Calculated properties

ωB97X-D3(BJ) gives gaseous Ir(SiH3)(CO)⁻ (doublet, anion of: carbonyl(silyl)iridium) a d(Ir–Si) of 2.466 Å, a d(Ir–C) of 1.841 Å and a C-Ir-Si bond angle of 179 deg.